With r2SCAN meta-GGA, we obtain for lanthanum cadmium neptunium oxide (LaCdNpO₆) [P3̄1c, #163] an occupation n_6d per Np atom of 1.7, an occupied Np 6d band center relative to the valence band maximum of -3.29 eV, an occupation n_5f per Np atom of 3.5, an occupied Np 5f band center relative to the valence band maximum of -1.98 eV, an occupation n_2p per O atom of 4.6 and an occupied O 2p band center relative to the valence band maximum of -1.92 eV.

With r2SCAN meta-GGA, we obtain for intermetallic TiVRh₆ [P4/mmm, #123] an occupation n_3d per Ti atom of 2.7, a Ti 3d-band center vs. E_F (occupied states) of -2.43 eV, an occupation n_3d per V atom of 3.7, a V 3d-band center vs. E_F (occupied states) of -2.32 eV, an occupation n_4d per Rh atom of 8.2 and a Rh 4d-band center vs. E_F (occupied states) of -3.01 eV.

With r2SCAN meta-GGA, we obtain for intermetallic MnZn₁₃ [C2/m, #12] an occupation n_3d per Mn atom of 5.7, a Mn 3d-band center vs. E_F (occupied states) of -3.52 eV, an occupation n_3d per Zn atom of 10 and a Zn 3d-band center vs. E_F (occupied states) of -8.00 eV.

Calculations on sodium bismuth gold oxide (Na₂Bi₅AuO₁₁) [P4/mbm, #127] with r2SCAN meta-GGA yield an occupation n_2p per O atom of 5.0 and an occupied O 2p band center relative to the valence band maximum of -2.79 eV.

With r2SCAN+rVV10, we obtain for Ag1 Cs2 I6 Sb1 [Fm3̄m, #225] an occupation n_5p per Sb atom of 2.5, an occupation n_5p per I atom of 5.4 and an occupied I 5p band center relative to the valence band maximum of -2.22 eV.

Calculations on rubidium cerium praseodymium sulfide (Rb₄Ce₃PrS₈) [R3̄m, #166] with r2SCAN+rVV10 yield an occupation n_3p per S atom of 4.9 and an occupied S 3p band center relative to the valence band maximum of -3.01 eV.

With r2SCAN+rVV10, we obtain for C₁₆H₁₄N₆O [P1̄, #2] an occupation n_2p per C atom of 2.8, an occupied C 2p band center relative to the valence band maximum of -4.94 eV, an occupation n_1s per H atom of 0.7, an occupied H 1s band center relative to the valence band maximum of -6.50 eV, an occupation n_2p per O atom of 4.7 and an occupied O 2p band center relative to the valence band maximum of -4.62 eV.

With r2SCAN meta-GGA, we obtain for palladium copper antimonide (Pd₁₄CuSb) [Amm2, #38] an occupation n_4d per Pd atom of 9.3, a Pd 4d-band center vs. E_F (occupied states) of -2.52 eV, an occupation n_3d per Cu atom of 9.8, a Cu 3d-band center vs. E_F (occupied states) of -2.23 eV, an occupation n_5s per Sb atom of 1.5 and a Sb 5s-band center vs. E_F (occupied states) of -10.38 eV.

Calculations on intermetallic Pt₅ZnAl₂ [Cmmm, #65] with r2SCAN meta-GGA yield an occupation n_5d per Pt atom of 9.1, a Pt 5d-band center vs. E_F (occupied states) of -3.70 eV, an occupation n_3d per Zn atom of 10, a Zn 3d-band center vs. E_F (occupied states) of -7.47 eV, an occupation n_3p per Al atom of 2.2 and an Al 3p-band center vs. E_F (occupied states) of -5.14 eV.

Calculations on SrZnFe(PO4)2 [P-1] with r2SCAN+U yield an occupation n_2p per O atom of 5.1 and an occupied O 2p band center relative to the valence band maximum of -4.40 eV.

Calculations on B1 Ce1 O5 Si1 [P3₁, #144] with r2SCAN+U yield an occupation n_2p per B atom of 1.0, an occupied B 2p band center relative to the valence band maximum of -8.18 eV, an occupation n_2p per O atom of 5.0 and an occupied O 2p band center relative to the valence band maximum of -5.10 eV.

With r2SCAN meta-GGA, we obtain for intermetallic Cr₅Rh₆Al [Immm, #71] an occupation n_3d per Cr atom of 4.9, a Cr 3d-band center vs. E_F (occupied states) of -1.99 eV, an occupation n_4d per Rh atom of 8.3, a Rh 4d-band center vs. E_F (occupied states) of -2.86 eV, an occupation n_3p per Al atom of 2.2 and an Al 3p-band center vs. E_F (occupied states) of -3.72 eV.

Calculations on bismuth vanadium oxide (Bi₅V₂O₁₂) [C2, #5] with r2SCAN+U yield an occupation n_2p per O atom of 4.9 and an occupied O 2p band center relative to the valence band maximum of -3.28 eV.

With r2SCAN meta-GGA, we obtain for K2SmMoO4(PO4) [Ibca] an occupation n_3p per K atom of 6.0, an occupied K 3p band center relative to the valence band maximum of -11.10 eV, an occupation n_5d per Sm atom of 1.2, an occupied Sm 5d band center relative to the valence band maximum of -2.89 eV, an occupation n_4d per Mo atom of 3.4 and an occupied Mo 4d band center relative to the valence band maximum of -3.50 eV.

With r2SCAN meta-GGA, we obtain for intermetallic SrMg₅Al₂ [Immm, #71] an occupation n_3p per Al atom of 3.7 and an Al 3p-band center vs. E_F (occupied states) of -1.88 eV.

With r2SCAN meta-GGA, we obtain for Hf4Ti2Al3N3 [C2/c] an occupation n_5d per Hf atom of 2.8, a Hf 5d-band center vs. E_F (occupied states) of -3.01 eV, an occupation n_3d per Ti atom of 2.7, a Ti 3d-band center vs. E_F (occupied states) of -2.33 eV, an occupation n_3p per Al atom of 2.3 and an Al 3p-band center vs. E_F (occupied states) of -2.89 eV.

With r2SCAN+rVV10, we obtain for lithium barium silver antimonide (LiBa₂Ag₃Sb₄) [P4̄m2, #115] an occupation n_5p per Sb atom of 4.2 and a Sb 5p-band center vs. E_F (occupied states) of -2.32 eV.

With r2SCAN meta-GGA, we obtain for platinum copper boride (Pt₂CuB₂) [I4/mmm, #139] an occupation n_5d per Pt atom of 8.7, a Pt 5d-band center vs. E_F (occupied states) of -4.88 eV, an occupation n_3d per Cu atom of 9.7, a Cu 3d-band center vs. E_F (occupied states) of -2.63 eV, an occupation n_2p per B atom of 2.4 and a B 2p-band center vs. E_F (occupied states) of -5.83 eV.

With r2SCAN meta-GGA, we obtain for hafnium niobium sulfide (HfNb₄S₈) [P6₃/mmc, #194] an occupation n_5d per Hf atom of 2.6, an occupation n_4d per Nb atom of 4.2, an occupied Nb 4d band center relative to the valence band maximum of -3.68 eV, an occupation n_3p per S atom of 4.4 and an occupied S 3p band center relative to the valence band maximum of -4.63 eV.

With r2SCAN meta-GGA, we obtain for Ru1 S1 Se1 [Fdd2, #43] an occupation n_4d per Ru atom of 7.1, an occupied Ru 4d band center relative to the valence band maximum of -2.16 eV, an occupation n_4p per Se atom of 4.1, an occupied Se 4p band center relative to the valence band maximum of -4.30 eV, an occupation n_3p per S atom of 4.2 and an occupied S 3p band center relative to the valence band maximum of -4.41 eV.

With r2SCAN+rVV10, we obtain for Po2 Rb1 Ti1 [C2/c, #15] an occupation n_4p per Rb atom of 6.0, an occupied Rb 4p band center relative to the valence band maximum of -11.63 eV, an occupation n_3d per Ti atom of 2.8, an occupied Ti 3d band center relative to the valence band maximum of -1.27 eV, an occupation n_6p per Po atom of 4.7 and an occupied Po 6p band center relative to the valence band maximum of -1.97 eV.

With r2SCAN meta-GGA, we obtain for lanthanum zirconium oxide (La₄Zr₃O₁₂) [P1̄, #2] an occupation n_2p per O atom of 4.8 and an occupied O 2p band center relative to the valence band maximum of -1.59 eV.

Calculations on intermetallic CuAu₆In [P4/mmm, #123] with r2SCAN meta-GGA yield an occupation n_3d per Cu atom of 9.8, a Cu 3d-band center vs. E_F (occupied states) of -2.32 eV, an occupation n_5d per Au atom of 9.7, an Au 5d-band center vs. E_F (occupied states) of -4.72 eV, an occupation n_5s per In atom of 1.4 and an In 5s-band center vs. E_F (occupied states) of -6.26 eV.

Calculations on C22H18Cu4I4N4S2 [P-1] with r2SCAN+rVV10 yield an occupation n_2p per N atom of 3.3, an occupied N 2p band center relative to the valence band maximum of -5.35 eV, an occupation n_1s per H atom of 0.7, an occupied H 1s band center relative to the valence band maximum of -6.94 eV, an occupation n_3d per Cu atom of 9.8 and an occupied Cu 3d band center relative to the valence band maximum of -1.57 eV.

Calculations on As2 Ce2 N2 U1 [C2/m, #12] with r2SCAN meta-GGA yield an occupation n_5f per U atom of 2.8, a U 5f-band center vs. E_F (occupied states) of -2.44 eV, an occupation n_4s per As atom of 1.5, an As 4s-band center vs. E_F (occupied states) of -10.31 eV, an occupation n_4p per As atom of 3.7 and an As 4p-band center vs. E_F (occupied states) of -2.24 eV.

Calculations on SrAgGa3 [Cmcm] with r2SCAN meta-GGA yield an occupation n_4d per Ag atom of 9.7, an Ag 4d-band center vs. E_F (occupied states) of -5.42 eV, an occupation n_4s per Ga atom of 1.2, a Ga 4s-band center vs. E_F (occupied states) of -6.25 eV, an occupation n_4p per Ga atom of 2.4 and a Ga 4p-band center vs. E_F (occupied states) of -3.08 eV.

Calculations on potassium silver chloride (KAgCl₂) [Cmcm, #63] with r2SCAN+rVV10 yield an occupation n_3p per K atom of 6.0, an occupied K 3p band center relative to the valence band maximum of -12.61 eV, an occupation n_4d per Ag atom of 9.9, an occupied Ag 4d band center relative to the valence band maximum of -2.08 eV, an occupation n_3p per Cl atom of 5.7 and an occupied Cl 3p band center relative to the valence band maximum of -2.65 eV.

Calculations on Br1 Cr1 La1 O4 [C2/m, #12] with r2SCAN meta-GGA yield an occupation n_4p per Br atom of 5.4, an occupied Br 4p band center relative to the valence band maximum of -1.28 eV, an occupation n_2p per O atom of 4.6 and an occupied O 2p band center relative to the valence band maximum of -3.84 eV.

Calculations on intermetallic HfCoIrGa [F4̄3m, #216] with r2SCAN meta-GGA yield an occupation n_4s per Ga atom of 1.1, a Ga 4s-band center vs. E_F (occupied states) of -7.72 eV, an occupation n_4p per Ga atom of 2.5 and a Ga 4p-band center vs. E_F (occupied states) of -3.89 eV.

Calculations on intermetallic Sr₂Ag₃Sn [Pmc2₁, #26] with r2SCAN meta-GGA yield an occupation n_4d per Ag atom of 9.9, an Ag 4d-band center vs. E_F (occupied states) of -4.88 eV, an occupation n_5s per Sn atom of 1.7, a Sn 5s-band center vs. E_F (occupied states) of -7.28 eV, an occupation n_5p per Sn atom of 3.8 and a Sn 5p-band center vs. E_F (occupied states) of -1.90 eV.

Calculations on Ba6 I3 Ir1 Te2 [C2/m, #12] with r2SCAN+rVV10 yield an occupation n_5p per Te atom of 5.4, a Te 5p-band center vs. E_F (occupied states) of -3.43 eV, an occupation n_5p per I atom of 5.7 and an I 5p-band center vs. E_F (occupied states) of -5.28 eV.

With r2SCAN meta-GGA, we obtain for yttrium americium nitride (YAm₄N₅) [I4/m, #87] an occupation n_2p per N atom of 3.9 and a N 2p-band center vs. E_F (occupied states) of -2.74 eV.